* Ta self-diffusion along the Σ5 (310)[001] symmetric tilt grain boundary in bcc Ta: r²SCAN (remark: this method missed its lab check) vacancy formation energy of Ta 1.10 eV, SIA formation energy of Ta 0.94 eV